According to HISS+SOC, a (100) slab of ordered InAs0.8Sb0.2 [Imm2] (film thickness 8.7 Å) has a calculated energy band gap of 1.59 eV.
At the HSE06 hybrid DFT level, a (010) slab of NiPd6Cr2 [Fmmm] (film thickness 11.1 Å) (remark: not the ground state) shows a calculated energy band gap of 0.00 eV.
At the r²SCAN+rVV10 level, a (100) slab of NiCs2Br5 [I4mm] (film thickness 18.8 Å) shows a calculated energy band gap of 0.53 eV.
At the WC level, tristrontium dibismuthide [P-3m1] shows a calculated energy band gap of 0.19 eV.
At the WC level, the (010) surface of La6CO5 [C2/m] (10.9 Å film) shows a calculated energy band gap of 0.00 eV.
At the HSE06 hybrid DFT level, a (010) slab of BiRh6Mg5 [Cmmm] (film thickness 6.6 Å) shows a calculated energy band gap of 0.00 eV.
According to HSE12s, a (10-10)-oriented film of CuNi2Co2 (~8 Å thick, indexed on the ordered crystal's axes, outermost Ni replaced by Pt) has a calculated energy band gap of 0.00 eV.
At the HSE06+D3(BJ) level, a two-dimensional crystal of SnZrSe4 [Cmc21] (3L) shows a calculated energy band gap of 1.17 eV.
At the r²SCAN+SOC level, CuHf3C [Cmcm] shows a calculated energy band gap of 0.00 eV.
According to HSE06 hybrid DFT, a (10-10) slab of SnIrU [P-62m] (film thickness 6.3 Å) has a calculated energy band gap of 0.00 eV.
According to r2SCAN meta-GGA, a (110) slab of zincblende zinc polonide (film thickness 20.0 Å) has a calculated energy band gap of 0.71 eV.
At the HISS level, the (110) surface of La2O [P4/mmm] (12.8 Å film) shows a calculated energy band gap of 0.00 eV.